Calculated properties

formula, space group, system, functional, remark, formation energy from the elements [eV atom⁻¹]
Hg₂SiTe₄, P1, -, LDA, doubtful: it includes the strain energy of another functional's geometry, 0.0
Hf₄Fe₃Pt, Pmmm, -, SevenNet-l3i5 (machine-learned potential), -, -0.5
TaTiCo₂, P2₁/m, -, MACE-MPA-0 (machine-learned potential), -, -0.3
Zn₃SiSe₂F₆, P3̄m1, -, rev-vdW-DF2, -, -1.9
CrTi2HfC2N2, Cm, Cm order with 42% unlike pairs, PET-OMat-S (machine-learned potential), -, -1.1
Mg₅Ag₆Al, Immm, -, PET-MAD-S 1.6 (machine-learned potential), -, -0.2
NaLiScSbS₄, P2/m, -, r2SCAN, -, -1.4
Ga₂AsTe, P6₃/mmc, -, r2SCAN, -, -0.1
Mn₂NiAl₃, P4/mmm, -, rSCAN, doubtful: it includes the strain energy of another functional's geometry, -0.4
Ge₂Te₂Se, Cmc2₁, -, SevenNet-l3i5 (machine-learned potential), doubtful: it relaxed to a cell whose proportions differ from the given one's by over 8%, -0.1
Cu₃Ag₃Sn₂Bi₂, Pm, -, PET-OMat-S (machine-learned potential), -, 0.1
CsKLiSb, P2₁/m, -, PET-MAD-S 1.6+D3(BJ) (machine-learned potential), -, -0.6
Mg2Cd2S2SeTe, Amm2, -, r2SCAN, -, -1.1
Pt₃Pb₃STe₅, Cm, -, PET-OMat-S (machine-learned potential), -, -0.2
SnGe₅Se₃TeS₂, Cm, -, r²SCAN-L, doubtful: it includes the strain energy of another functional's geometry, -0.2
TaCoNiAl, F4̄3m, -, PET-OMat-S (machine-learned potential), -, -0.4